formula & symmetry & case & method & result \\
\hline
iridium (Ir) & Fm$\bar{3}$m & decohesion at a (111) layer of titanium atoms substituting for iridium, Ti coverage 3.91 atoms nm⁻² or 1 per 4 primitive 1×1 cells, no net cell charge, cleavage through a 2.22 Å interlayer gap & DFT (r2SCAN) & cohesive stress at a rigid separation of 0.25 Å 36.6 GPa; cohesive stress at a rigid separation of 0.45 Å 43.0 GPa; cohesive stress at a rigid separation of 0.65 Å 40.3 GPa; cohesive stress at a rigid separation of 0.9 Å 32.5 GPa; cohesive stress at a rigid separation of 1.4 Å 17.1 GPa; cohesive stress at a rigid separation of 2.2 Å 4.92 GPa \\
ruthenium metal (Ru) & P6$_3$/mmc & decohesion at a (0001) layer of yttrium atoms substituting for ruthenium, Y coverage 3.95 atoms nm⁻² or 1 per 4 primitive 1×1 cells, no net cell charge, cleavage through a 2.13 Å interlayer gap & DFT (r2SCAN) & cohesive stress at a rigid separation of 0.25 Å 24.9 GPa; cohesive stress at a rigid separation of 0.45 Å 31.4 GPa; cohesive stress at a rigid separation of 0.59 Å 32.3 GPa; cohesive stress at a rigid separation of 0.65 Å 32.1 GPa; cohesive stress at a rigid separation of 0.9 Å 29.2 GPa; cohesive stress at a rigid separation of 1.4 Å 19.3 GPa \\
Si & Fd-3m & cleavage through a sheet of Ge on Si sites in the (111) plane, 3.9 Ge per nm² or 1 per 2 primitive cells of the plane, neutral cell, cut between atomic planes 2.36 Å apart & DFT (r2SCAN) & cohesive stress at a rigid separation of 0.25 Å 16.6 GPa; cohesive stress at a rigid separation of 0.45 Å 20.9 GPa; cohesive stress at a rigid separation of 0.6 Å 21.5 GPa; cohesive stress at a rigid separation of 0.65 Å 21.5 GPa; cohesive stress at a rigid separation of 0.9 Å 19.9 GPa; cohesive stress at a rigid separation of 1.4 Å 13.2 GPa \\